Calculated properties

Hf2Ti2N3(31-1) (C2/m, monoclinic) was studied in r2SCAN, where its adsorption energy of CO calculated with the r²SCAN functional equals -2.44 eV.

Within r2SCAN, ZrRu3B(100) (Pm-3m, cubic) is found to have an adsorption energy of CO calculated with the r²SCAN functional of -2.80 eV.

Within r2SCAN, the (100) surface of Cu3TaTe4 (P-43m) is found to have an adsorption energy of CO calculated with the r²SCAN functional of -1.47 eV.

MnPd5(0001) (P-62m, hexagonal) was studied in r2SCAN, where its adsorption energy of CO calculated with the r²SCAN functional equals -2.129 eV.